When hexagonal SrNiO3 (P63/mmc) is calculated with r2SCAN, the average volume per atom is 11.9 A^3/atom.
Experimentally, TaSi2 (P6222) has a formation enthalpy of -116.8 kJ/mol. We ran r2SCAN on C40 TaSi2 (P6222) and found that its heat of formation is -0.46 eV per atom.